DFT results

Task: estimate the DFT-r2SCAN result for the (111) surface plane of MgSi₂O₅ (space group C2/c).
Answer: IP 7.95 eV

Q: What does DFT-r2SCAN give for the (130) surface plane of Be₂SiS₂Br₄ (space group Ibam)?
A: The IP is 6.57 eV.

Task: estimate the r²SCAN+rVV10 result for the (010) surface plane of Ba₂Nb₂O₇ (space group Cmc2₁).
Answer: IP 7.32 eV

Task: estimate the r²SCAN+rVV10 result for the (010) surface plane of MgCd₂BeS₄ (space group Pc).
Answer: IP 6.54 eV